First-principles data

When rhombohedral Sc2AsPO6 (R3m) is calculated with r2SCAN (remark: doubtful), the electron effective mass is 2.91 m_e.
We ran PET-MAD-S 1.6 (machine-learned potential) on rhombohedral Ti2Ru3P2 (R3m) and found that its lowest ω_opt(Γ) (< 0 if imaginary) is 137.9 cm⁻¹.
When tetragonal CaLaTi4Ir6 (I4/mmm) is calculated with PET-MAD-S 1.6 (machine-learned potential), the aggregate shear-wave velocity VS is 2.198 km s⁻¹ and the elastic Debye temperature θD is 284.8 K.
When ZrTi3S8 (R-3m) is calculated with HISS, the theoretical band gap is 0.77 eV.
When monoclinic HgGa2S2Se2 (C2) (at 3 GPa) is calculated with evGW0@r²SCAN, the theoretical band gap is 2.56 eV.
We ran r2SCAN on tetragonal TiNb2Mn3 (P4/mmm) (+1% uniaxial strain along [100], other dimensions held) (remark: without LO-TO splitting) and found that its highest optical phonon frequency at Γ is 301 cm⁻¹.
We ran vdW-DF-C09 on rhombohedral PbCrF6 (R-3) (remark: doubtful: it includes the strain energy of another functional's geometry) and found that its formation enthalpy is -2.53 eV atom⁻¹.
We ran PBEsol on orthorhombic Ga4AlP5 (Imm2) and found that its εs is 12.2.
We ran PBEsol on monoclinic Mg2Cd4TeSSe4 (C2/m) and found that its cell volume per atom is 22.1 Å³ per atom.
When monoclinic Ti4Co7Ni (P2/m) is calculated with optB88-vdW, the theoretical band gap is 0.00 eV.
We ran PBEsol on Hf2InN (P63/mmc) and found that its cell volume per atom is 16.4 Å³ per atom.
We ran LDA on MgCu2Zn (Fm-3m) and found that its DOS within ~0.2 eV of EF is 0.255 states/eV per atom, its average electron speed at the Fermi level is 12.43 10⁵ m/s, its G_VRH is 40.44 GPa, its polycrystalline Young's modulus (Hill) is 108.7 GPa, its C11 is 132.7 GPa and its C12 is 108.5 GPa.
We ran HSE06 on rhombohedral HgZn4S4Te (R3m) and found that its electron effective mass is 0.16 m_e.
When monoclinic NiPt2Au9 (C2/m) (+3% biaxial strain in the (001) plane) is calculated with r2SCAN, the cell volume per atom is 16.9 Å³ per atom.
We ran SevenNet-0 (machine-learned potential) on tetragonal TiNbGa6 (P4/mmm) and found that its cell volume per atom is 16.0 Å³ per atom.
When orthorhombic BaCaPd2Al4 (Amm2) is calculated with r²SCAN+SOC, the formation enthalpy is -0.63 eV atom⁻¹.
When rhombohedral FeCr2SnO6 (R3) is calculated with MACE-MPA-0 (machine-learned potential), the C44 is 75.07 GPa, the VRH Poisson's ratio is 0.327, the longitudinal wave velocity of the polycrystalline aggregate is 7.004 km s⁻¹, the aggregate shear-wave velocity VS is 3.553 km s⁻¹ and the elastic Debye temperature θD is 530.5 K.
When rhombohedral Al4P2AsSb (R3m) (+3% biaxial strain in the (0001) plane, other dimensions held) is calculated with r2SCAN, the average nearest-neighbour interatomic distance is 2.454 Å, the shortest Sb nearest-neighbour distance is 2.610 Å and the maximum distance from Sb to its first-shell neighbors is 2.686 Å.
We ran MACE-MPA-0 (machine-learned potential) on orthorhombic YAgTeSe (Cmm2) and found that its cell volume per atom is 27.4 Å³ per atom.
We ran PET-OMAD-S (machine-learned potential) on orthorhombic Ag4Al (Immm) (at 15 GPa) and found that its lowest ω_opt(Γ) (< 0 if imaginary) is 72.67 cm⁻¹.
When trigonal In3AsSb2 (P3m1) is calculated with LDA, the DOS within ~0.2 eV of EF is 0.044 states/eV per atom.
When trigonal TiSnS4 (P-3m1) (+2.25% biaxial strain in the (0001) plane) is calculated with MACE-MPA-0+D3(BJ) (machine-learned potential), the cell volume per atom is 21.0 Å³ per atom.
When Pb3MgS3Se (R3m) is calculated with HSE06, the theoretical smallest direct gap is 1.122 eV.
When trigonal Mg5Hg3S8 (P3m1) is calculated with PET-OMat-S (machine-learned potential) (remark: without LO-TO splitting), the highest optical phonon frequency at Γ is 365 cm⁻¹.